N2O(ads) on clean Cu(100), molecular adsorption, coverage 0.99 nm⁻² | vdW-DF2 (remark: at best metastable, as a reacted form is lower in r2SCAN+rVV10) | shortest interfacial N-Cu bond, adsorbate N to substrate Cu: 1.97 Å